Computed values

* monoclinic scandium zirconium oxide (Sc3ZrO6) (space group P21/m): r2SCAN, with faces that a learned potential relaxed and DFT didn't E_f (5 nm NP, from slabs relaxed by MLIP, not DFT) -3.530 eV/atom
* K3InSb2 (space group Ibam): r2SCAN+rVV10, with faces that a learned potential relaxed and DFT didn't E_f (5 nm NP, from slabs relaxed by MLIP, not DFT) -0.470 eV/atom
* NaScGe2O6 pyroxene: r2SCAN, with faces that a learned potential relaxed and DFT didn't E_f (5 nm NP, from slabs relaxed by MLIP, not DFT) -2.310 eV/atom
* orthorhombic calcium bismuth oxide (Ca3Bi2O) (space group Cmcm): r2SCAN+rVV10, with faces that a learned potential relaxed and DFT didn't E_f (5 nm NP, from slabs relaxed by MLIP, not DFT) -1.552 eV/atom
* Bi2NiO6 (space group P42/mnm): r2SCAN+rVV10, with faces that a learned potential relaxed and DFT didn't E_f (5 nm NP, from slabs relaxed by MLIP, not DFT) -0.928 eV/atom
* Ba2Nb5O9 (space group P4/mmm): r2SCAN, with faces that a learned potential relaxed and DFT didn't E_f (5 nm NP, from slabs relaxed by MLIP, not DFT) -2.638 eV/atom
* orthorhombic scandium antimonide (Sc5Sb2) (space group Cmcm): r2SCAN+rVV10, with faces that a learned potential relaxed and DFT didn't E_f (5 nm NP, from slabs relaxed by MLIP, not DFT) -0.532 eV/atom
* orthorhombic bismuth magnesium vanadium oxide (BiMg2VO6) (space group Cmcm), face: (0 1 0): r2SCAN, with faces that a learned potential relaxed and DFT didn't E_f (5 nm NP, from slabs relaxed by MLIP, not DFT) -2.382 eV/atom
* Ni4Nb2O9 (space group Pbcn): r2SCAN, with faces that a learned potential relaxed and DFT didn't E_f (5 nm NP, from slabs relaxed by MLIP, not DFT) -1.872 eV/atom
* tetragonal Bi2O2Te (bismuth oxytelluride) (space group I4/mmm), face: (0 0 1): r2SCAN, with faces that a learned potential relaxed and DFT didn't E_f (5 nm NP, from slabs relaxed by MLIP, not DFT) -0.862 eV/atom
* monoclinic Mn-Ni-Ga compound MnNi3Ga (space group C2/c), face: (1 5 -1): r2SCAN, with faces that a learned potential relaxed and DFT didn't E_f (5 nm NP, from slabs relaxed by MLIP, not DFT) -0.090 eV/atom
* tetragonal Ru-Rh compound RuRh2 (space group I4/mmm): r2SCAN, with faces that a learned potential relaxed and DFT didn't E_f (5 nm NP, from slabs relaxed by MLIP, not DFT) 0.338 eV/atom
* hexagonal zirconium iron silicide (Zr2Fe3Si) (space group P63/mmc): r2SCAN, with faces that a learned potential relaxed and DFT didn't E_f (5 nm NP, from slabs relaxed by MLIP, not DFT) -0.160 eV/atom
* AlB2-type CaGa2, face: (0 0 1): r2SCAN, with faces that a learned potential relaxed and DFT didn't E_f (5 nm NP, from slabs relaxed by MLIP, not DFT) -0.427 eV/atom
* orthorhombic Ce-Ni-Ga compound CeNi2Ga (space group Pmma): r2SCAN+rVV10, with faces that a learned potential relaxed and DFT didn't E_f (5 nm NP, from slabs relaxed by MLIP, not DFT) -0.299 eV/atom
* tetragonal GaTe (gallium(II) telluride) (space group I4/mcm), face: (0 0 1): r2SCAN+rVV10, with faces that a learned potential relaxed and DFT didn't E_f (5 nm NP, from slabs relaxed by MLIP, not DFT) -0.146 eV/atom
* orthorhombic SrCuO2: r2SCAN, with faces that a learned potential relaxed and DFT didn't E_f (5 nm NP, from slabs relaxed by MLIP, not DFT) -1.833 eV/atom
* orthorhombic Ba-Cu compound Ba3Cu11 (space group Immm), face: (1 0 0): r2SCAN+rVV10, with faces that a learned potential relaxed and DFT didn't E_f (5 nm NP, from slabs relaxed by MLIP, not DFT) 0.169 eV/atom
* trigonal CaMg2N2 (calcium magnesium nitride) (space group P-3m1): r2SCAN, with faces that a learned potential relaxed and DFT didn't E_f (5 nm NP, from slabs relaxed by MLIP, not DFT) -0.854 eV/atom